Calculated properties

crystal, symmetry, case, theory, remark, result
monoclinic HfO2, -, "iridium interstitial, total magnetic moment 0 μB for q = +3 and 1 μB for q = +2", HSE, a lower electronic state was found; such values missed their lab check, "Franck–Condon shift dFC in charge state +3, from the geometry of charge state +2 1.88 eV; Huang-Rhys parameter for charge state +3, from the relaxed geometry of charge state +2 46; effective phonon energy ħΩ in charge state +3, along the +3/+2 configuration coordinate 38 meV; Franck–Condon shift dFC in charge state +2, from the geometry of charge state +3 2.55 eV; Huang-Rhys parameter for charge state +2, from the relaxed geometry of charge state +3 65; effective phonon energy ħΩ in charge state +2, along the +3/+2 configuration coordinate 37 meV"
beta-Si3N4, P63/m, "Sb on N's site, on the N site with 3 Si neighbours at a mean 1.74 Å, net spin 0 μB at charge 0 and 1 μB at charge -1", r²SCAN, it has rearranged away from the named sites; one charge is never the lowest (negative U); such values missed their lab check, "Franck–Condon shift dFC in charge state 0, from the geometry of charge state -1 1.70 eV; Huang-Rhys parameter for charge state 0, from the relaxed geometry of charge state -1 35; effective phonon energy ħΩ in charge state 0, along the 0/-1 configuration coordinate 45 meV; Franck–Condon shift dFC in charge state -1, from the geometry of charge state 0 1.00 eV; Huang-Rhys parameter for charge state -1, from the relaxed geometry of charge state 0 19; effective phonon energy ħΩ in charge state -1, along the 0/-1 configuration coordinate 46 meV"
4H-SiC, -, "vacant carbon site, k-type C site, M = 1 μB (q = +1), M = 0 μB (q = 0), metastable structure at q = 0", r²SCAN, a lower electronic state was found; such values missed their lab check, "Franck–Condon shift dFC in charge state +1, from the geometry of charge state 0 0.68 eV; Huang-Rhys parameter for charge state +1, from the relaxed geometry of charge state 0 16; effective phonon energy ħΩ in charge state +1, along the +1/0 configuration coordinate 39 meV; Franck–Condon shift dFC in charge state 0, from the geometry of charge state +1 0.62 eV; Huang-Rhys parameter for charge state 0, from the relaxed geometry of charge state +1 14; effective phonon energy ħΩ in charge state 0, along the +1/0 configuration coordinate 41 meV"
quartz (SiO2), P3221, "tellurium on the oxygen site, M_tot = 2 μ_B at q = +2, M_tot = 1 μ_B at q = +1, metastable state at q = +2", r²SCAN, from an extrapolated curve; such values missed their lab check, "Franck–Condon shift dFC in charge state +2, from the geometry of charge state +1 2.00 eV"